Calculated properties

Crystal & Symmetry & System & Method & Remark & Relative energy vs. R-3m ordering [meV per atom] \\
\hline
ordered Sn0.5Ge0.5Se & P4/mmm, No. 123 & - & TPSSh & doubtful: it includes the strain energy of another functional's geometry & 11.27 \\
Sb2AsTe & C2/m, No. 12 & - & HSE06 & doubtful: it includes the strain energy of another functional's geometry & 30.21 \\
AgInSe2 & Fd-3m & - & MS1 & doubtful: it includes the strain energy of another functional's geometry & 0.791 \\
PdAu & Fd-3m, No. 227 & - & MACE-MPA-0 (machine-learned potential) & - & -0.254 \\
ordered PbS0.25Te0.75 & R-3m, No. 166 & ordered, space group R3m, 12% unlike pairs & HSE06 & doubtful: it includes the strain energy of another functional's geometry & 0.133 \\
Pb2SnCdTe4 & R3m, No. 160 & ordered, space group R3m, 20% unlike pairs & PBEsol & - & 1.644 \\
LaLuP2 & P4/mmm & P2/m order with 67% unlike pairs & MACE-MPA-0 (machine-learned potential) & - & 84.75 \\
CuInSe2 & C2/m, No. 12 & - & PBEsol & doubtful & 8.090 \\
ordered Hf0.75Zr0.25S2 & P2/m, No. 10 & - & PET-OMat-S+D3(BJ) (machine-learned potential) & - & -0.137 \\
Ca2BiI & Imma & - & HSE12s & doubtful: it includes the strain energy of another functional's geometry & 38.11 \\
ordered Zr0.25Ti0.75S2 & P2/m, No. 10 & - & r2SCAN+SOC & doubtful: it includes the strain energy of another functional's geometry & 2.795 \\
ordered ScAs0.5Sb0.5 & P4/mmm, No. 123 & ordered, space group P2/m, 67% unlike pairs & optPBE-vdW & doubtful: it includes the strain energy of another functional's geometry & 45.79 \\
IrCo2PdGa4 & C2, No. 5 & - & HSEsol & doubtful: it includes the strain energy of another functional's geometry & 0.985 \\
CaHfN2 & R-3m, No. 166 & atomic ordering with P2/m symmetry & HSE06 & doubtful: it includes the strain energy of another functional's geometry & 0.005 \\
PbMgSSe & R-3m, No. 166 & ordered, space group R3m, 12% unlike pairs & r2SCAN & - & 4.179 \\
ordered NaBr0.5I0.5 & Imma, No. 74 & - & HSE12 & doubtful: it includes the strain energy of another functional's geometry & 5.423 \\